Simulation summary

compound	space group	case	theory	remark	result
MgO	Fm-3m	B on Mg's site next to Li on Mg's site, charge 0, Cs symmetry, atom: the defect's B, with 3 O, 2 Mg and 1 Li as neighbours	r²SCAN	-	highest single-atom vibrational wavenumber with all other atoms frozen 1060 cm-1; Einstein-oscillator wavenumber ν̃_E for one atom vibrating along its second-stiffest axis in an otherwise rigid lattice 951 cm-1; Einstein wavenumber along the softest principal axis (all other atoms fixed) 638 cm-1
AlN	-	complex of the N self-interstitial and Ge substituting for Al, charge +1, Cs symmetry, atom: the defect's N, with 1 N and 3 Al as neighbours	r²SCAN	-	highest single-atom vibrational wavenumber with all other atoms frozen 941 cm-1; Einstein-oscillator wavenumber ν̃_E for one atom vibrating along its second-stiffest axis in an otherwise rigid lattice 708 cm-1; Einstein wavenumber along the softest principal axis (all other atoms fixed) 429 cm-1
zinc blende SiGe	-	complex of H at an interstitial site and C substituting for Si, an ordered alloy, charge 0, C3v symmetry, atom: the defect's H, with 1 C as neighbours	r²SCAN	-	highest single-atom vibrational wavenumber with all other atoms frozen 2611 cm-1; Einstein-oscillator wavenumber ν̃_E for one atom vibrating along its second-stiffest axis in an otherwise rigid lattice 915 cm-1; Einstein wavenumber along the softest principal axis (all other atoms fixed) 915 cm-1
α-SnO	-	complex of H at an interstitial site and a Sn-site vacancy, charge -1, C1 but nearly Cs symmetry, atom: the defect's H, with 1 O as neighbours	r²SCAN	-	highest single-atom vibrational wavenumber with all other atoms frozen 3543 cm-1; Einstein-oscillator wavenumber ν̃_E for one atom vibrating along its second-stiffest axis in an otherwise rigid lattice 736 cm-1; Einstein wavenumber along the softest principal axis (all other atoms fixed) 697 cm-1
cubic diamond (C)	-	complex of substitutional Si and substitutional N, charge 0, Cs symmetry, atom: the defect's N, with 2 C and 1 Si as neighbours	HSE06 at r2SCAN's lattice	-	highest single-atom vibrational wavenumber with all other atoms frozen 1084 cm-1
4H-SiC	-	complex of F at an interstitial site and B substituting for C, 4H polytype, charge +4, Cs symmetry, atom: the defect's B, with 3 C and 3 Si as neighbours	HSE06 at r2SCAN's lattice	-	highest single-atom vibrational wavenumber in a 96-site cell with one k-point and all other atoms frozen 594 cm-1
ZnTe	-	complex of a Te-site vacancy and Al substituting for Zn, charge +1, Cs symmetry, atom: the defect's Al, with 1 Zn and 3 Te as neighbours	r²SCAN	the structure may be metastable in r2SCAN	highest single-atom vibrational wavenumber with all other atoms frozen 257 cm-1; Einstein-oscillator wavenumber ν̃_E for one atom vibrating along its second-stiffest axis in an otherwise rigid lattice 256 cm-1; Einstein wavenumber along the softest principal axis (all other atoms fixed) 220 cm-1
GaN	-	complex of Be substituting for Ga and Be substituting for Ga, charge -1, Cs symmetry, atom: the defect's Be with the shorter distance to its nearest N, with 3 N as neighbours	r²SCAN	-	highest single-atom vibrational wavenumber with all other atoms frozen 667 cm-1; Einstein-oscillator wavenumber ν̃_E for one atom vibrating along its second-stiffest axis in an otherwise rigid lattice 645 cm-1; Einstein wavenumber along the softest principal axis (all other atoms fixed) 450 cm-1
Ge	-	S-vacancy complex, at the measured lattice, charge -2, C3v symmetry, atom: the defect's S, with 3 Ge as neighbours	r²SCAN	a nearby empty level may soften the modes too much	highest single-atom vibrational wavenumber with all other atoms frozen 236 cm-1; Einstein-oscillator wavenumber ν̃_E for one atom vibrating along its second-stiffest axis in an otherwise rigid lattice 236 cm-1; Einstein wavenumber along the softest principal axis (all other atoms fixed) 182 cm-1; highest single-atom vibrational wavenumber in a 64-site cell with one k-point and all other atoms frozen 238 cm-1
C-type Sc2O3	-	complex of N substituting for O and N substituting for O, charge +1, C2 symmetry, atom: the other of the defect's two N, with 1 N and 3 Sc as neighbours	r²SCAN	-	highest single-atom vibrational wavenumber with all other atoms frozen 817 cm-1; Einstein-oscillator wavenumber ν̃_E for one atom vibrating along its second-stiffest axis in an otherwise rigid lattice 486 cm-1; Einstein wavenumber along the softest principal axis (all other atoms fixed) 292 cm-1
ZnO	-	complex of Al substituting for Zn and Ag substituting for Zn, charge +1, C1 symmetry, atom: the defect's Al, with 4 O as neighbours	r²SCAN	-	highest single-atom vibrational wavenumber with all other atoms frozen 531 cm-1; Einstein-oscillator wavenumber ν̃_E for one atom vibrating along its second-stiffest axis in an otherwise rigid lattice 499 cm-1; Einstein wavenumber along the softest principal axis (all other atoms fixed) 487 cm-1
cubic Y2O3	-	complex of N substituting for O and N substituting for O, charge +4, C1 symmetry, atom: one of the defect's two N, with 1 N and 3 Y as neighbours	r²SCAN	-	highest single-atom vibrational wavenumber with all other atoms frozen 1539 cm-1; Einstein-oscillator wavenumber ν̃_E for one atom vibrating along its second-stiffest axis in an otherwise rigid lattice 353 cm-1; Einstein wavenumber along the softest principal axis (all other atoms fixed) 171 cm-1
Si2N2O	Cmc21	Al on Si's site next to F on O's site, charge 0, C1 symmetry, atom: the defect's Al, with 3 N and 1 F as neighbours	RPBE at r2SCAN's lattice	-	highest single-atom vibrational wavenumber with all other atoms frozen 568 cm-1
ferroelectric orthorhombic HfO2	-	complex of Zr substituting for Hf and N substituting for O, charge +1, at a 3-fold site of O, C1 symmetry, atom: the defect's N, with 1 O, 3 Hf and 1 Zr as neighbours	r²SCAN	the structure may be metastable in r2SCAN	highest single-atom vibrational wavenumber with all other atoms frozen 683 cm-1; Einstein-oscillator wavenumber ν̃_E for one atom vibrating along its second-stiffest axis in an otherwise rigid lattice 553 cm-1; Einstein wavenumber along the softest principal axis (all other atoms fixed) 431 cm-1
wurtzite BeO	-	complex of F substituting for O and B substituting for Be, charge -2, C1 symmetry, atom: the defect's F, with 3 Be as neighbours	r²SCAN	-	highest single-atom vibrational wavenumber with all other atoms frozen 557 cm-1; Einstein-oscillator wavenumber ν̃_E for one atom vibrating along its second-stiffest axis in an otherwise rigid lattice 404 cm-1; Einstein wavenumber along the softest principal axis (all other atoms fixed) 386 cm-1
InP	-	complex of S substituting for P and antisite P on the In sublattice, charge +1, C3v symmetry, atom: the defect's S, with 3 In as neighbours	r²SCAN	further local modes may be missing	highest single-atom vibrational wavenumber with all other atoms frozen 284 cm-1; Einstein-oscillator wavenumber ν̃_E for one atom vibrating along its second-stiffest axis in an otherwise rigid lattice 284 cm-1; Einstein wavenumber along the softest principal axis (all other atoms fixed) 157 cm-1